Computed values

Q: What does r2SCAN meta-GGA give for AlCo3Pt2 (space group P2/m) (remark: doubtful: the cell isn't fully relaxed)?
A: The average DOS within approximately ±0.2 eV of the Fermi level is 0.773 states/eV per atom, the spin polarization near EF is -59.52 % and the largest on-site spin moment is 1.986 μ_B.

Q: What does r2SCAN meta-GGA give for Al1 In1 Sc1 (space group F-43m, no. 216)?
A: The average DOS within approximately ±0.2 eV of the Fermi level is 0.633 states/eV per atom, the average vF is 4.498 10⁵ m/s, the ħω_p (directional average) is 3.983 eV and the bulk resistivity × MFP, directional mean is 14.57 10⁻¹⁶ Ω m².

Q: What does HSE12 give for Ga1 Hg3 Sr1 (space group I4mm, no. 107)?
A: The average DOS within approximately ±0.2 eV of the Fermi level is 0.353 states/eV per atom.

Task: estimate the HISS+SOC result for C3 Nb1 Si1 W1 (space group P3m1, no. 156).
Answer: average DOS within approximately ±0.2 eV of the Fermi level 0.261 states/eV per atom

Task: estimate the DFT (PBEsol) result for Al1 As1 B1 N1 (space group R3m, no. 160).
Answer: average DOS within approximately ±0.2 eV of the Fermi level 0.177 states/eV per atom

Task: estimate the rev-vdW-DF2 result for Ge1 Nb1 Sc1 (space group P4/nmm, no. 129).
Answer: average DOS within approximately ±0.2 eV of the Fermi level 1.042 states/eV per atom

Q: What does LDA (VWN) give for ScPdGa (space group P-6m2)?
A: The average DOS within approximately ±0.2 eV of the Fermi level is 0.603 states/eV per atom and the average vF is 4.292 10⁵ m/s.

Q: What does MN15-L give for Ge4C (space group R3m)?
A: The average DOS within approximately ±0.2 eV of the Fermi level is 0.091 states/eV per atom.